{"formula": "C interstitial at SiO2/4H-SiC interfaces on the two polar faces", "case": "4.2 Å into 4H-SiC from interface 1 (Si-face (0001), SiO2/4H-SiC), 1 C + 2 Si bonds at q = +2, 1 C + 3 Si bonds at q = -2", "xc": "HSE06 hybrid DFT", "remark": "one site in one model; this method missed its lab check", "C-13 Fermi contact hyperfine constant A_iso of the most spin-polarized atom, charge state 0 [MHz]": 15.9}